Simulation summary

substitutional C on an O site with added F near the amorphous SiO2/amorphous InGaZnO4 interface (5.4 Å into the amorphous InGaZnO4 from interface 1) was studied in hybrid DFT (HSE06) (remark: one site in one model; a metastable level; the glass itself may hold the carrier; includes a wider rearrangement of the stack; an unsure charge correction; this method missed its lab check), where its ε(+4/+3) − E_VBM, a-InGaZnO4 equals 0.79 eV.

Within DFT (r2SCAN), substitutional C on an O site with added H near the amorphous Al2O3/amorphous InGaZnO4 interface (0.1 Å into the amorphous InGaZnO4 from interface 2) (remark: one site in one model; one charge is only metastable; the glass itself may hold the carrier; the passivant doesn't stay bonded at the defect; its depth differs with its charge; the same calculation in HSE06 missed its lab check) is found to have an ε(+1/0) − E_VBM, a-InGaZnO4 of 1.84 eV.

Within HISS, interstitial O near the interface of amorphous HfO2 on amorphous InGaZnO4 (1.1 Å into the amorphous HfO2 from interface 2, bonded to 1 Hf + 1 O + 1 Zn at charge +2, bonded to 3 Hf at charge -2) (remark: one site in one model; a metastable level in HSE06; the same calculation in HSE06 missed its lab check) is found to have an ε(0/-1) − E_VBM, a-InGaZnO4 of 3.46 eV and an ε(-1/-2) − E_VBM, a-InGaZnO4 of 2.35 eV.